Computed values

Crystal, Space group, System, Method, Result
Mo3Ru2Ni, P-6m2, -, DFT (LDA), electronic density of states near the Fermi level (within about 0.4 eV) 0.906 states/eV per atom
MnPd14Cu, P4/mmm, "neutral copper on the palladium site (site 1 of 5), 32-atom supercell", r2SCAN+rVV10, electronic density of states near the Fermi level (within about 0.4 eV) 1.097 states/eV per atom; spin polarization near EF -11.94 %; net magnetic moment of the simulation cell (spin only) 15 μ_B; largest single-site spin moment (m_max) 4.241 μ_B
Sr3Ir4Sn4, I-42m, -, hybrid DFT (HSE06), electronic density of states near the Fermi level (within about 0.4 eV) 0.413 states/eV per atom
Ta2Si, I4/mcm, -, DFT (LDA), electronic density of states near the Fermi level (within about 0.4 eV) 0.606 states/eV per atom
ScPt2Zn, I-4m2, "neutral scandium on the platinum site (site 2 of 2), 36-atom supercell", SOGGA, electronic density of states near the Fermi level (within about 0.4 eV) 0.359 states/eV per atom
ZrW4O12, I4/mmm, "tungsten-site molybdenum, 1 out of 8", DFT-PBEsol, electronic density of states near the Fermi level (within about 0.4 eV) 0.270 states/eV per atom
LiIrF6, R-3, -, MS0, electronic density of states near the Fermi level (within about 0.4 eV) 0.445 states/eV per atom; spin polarization near EF -98.23 %; largest single-site spin moment (m_max) 1.281 μ_B
BaAlP2O8, P-3m1, -, MS-PBEl, electronic density of states near the Fermi level (within about 0.4 eV) 0.505 states/eV per atom
SrPd2GaSi, P4/nmm, "neutral Pd vacancy (4-fold site), 40-atom cell", hybrid DFT (HSE06), electronic density of states near the Fermi level (within about 0.4 eV) 0.470 states/eV per atom
Ca4Mg3, R-3, "neutral Ca vacancy (next to 2 Ca and 6 Mg), 28-atom cell", DFT-PBEsol, electronic density of states near the Fermi level (within about 0.4 eV) 0.919 states/eV per atom
ZrRe2, P63/mmc, -, vdW-DF-C09, electronic density of states near the Fermi level (within about 0.4 eV) 0.950 states/eV per atom
Sc2Pt3Al, R-3m, -, hybrid DFT (HSE06), electronic density of states near the Fermi level (within about 0.4 eV) 0.370 states/eV per atom
Ca3Pt4Zn7, P-1, "calcium-site lanthanum (18-fold site), 1 out of 6", DFT (r2SCAN), electronic density of states near the Fermi level (within about 0.4 eV) 0.377 states/eV per atom
B1 indium monophosphide, -, "phosphorus-site sulfur, 1 out of 16", DFT (r2SCAN), electronic density of states near the Fermi level (within about 0.4 eV) 0.409 states/eV per atom
Ba2IrCu, R3m, "neutral missing copper atom, 28-atom supercell", HSE12, electronic density of states near the Fermi level (within about 0.4 eV) 0.444 states/eV per atom
Ti6Rh7Al16, Fm-3m, -, HISS, electronic density of states near the Fermi level (within about 0.4 eV) 0.398 states/eV per atom
Sc5Co2As, Fmmm, "neutral Sc vacancy (9-fold site), 32-atom cell", DFT (r2SCAN), electronic density of states near the Fermi level (within about 0.4 eV) 0.853 states/eV per atom
Ti5Ni4P4, P-1, -, DFT (r2SCAN), electronic density of states near the Fermi level (within about 0.4 eV) 0.655 states/eV per atom
Ni8In2P, P4/mmm, "phosphorus-site selenium, 1 out of 4", SG4, electronic density of states near the Fermi level (within about 0.4 eV) 0.835 states/eV per atom
LaPt4Ag, F-43m, "Pd substituting for Pt, 1 in 16", DFT (r2SCAN), electronic density of states near the Fermi level (within about 0.4 eV) 0.563 states/eV per atom
tantalum disulphide, Cm, -, OFR2, electronic density of states near the Fermi level (within about 0.4 eV) 0.519 states/eV per atom
trinickel boride, Cmcm, "nickel-site zinc (14-fold site), 1 out of 18", DFT-PBEsol, electronic density of states near the Fermi level (within about 0.4 eV) 0.770 states/eV per atom
FeCo3Sn4, Im-3m, -, WC, electronic density of states near the Fermi level (within about 0.4 eV) 0.599 states/eV per atom; spin polarization near EF -17.81 %; largest single-site spin moment (m_max) 1.426 μ_B; MAE per atom (> 0 for easy axis) 0.000 meV per atom; magnetocrystalline anisotropy energy density (positive for an easy axis) 0.000 MJ/m³; orbital moment of the most magnetic element 0.057 μ_B
Nb2W2S5Se3, Cm, -, hybrid DFT (HSE06), electronic density of states near the Fermi level (within about 0.4 eV) 0.283 states/eV per atom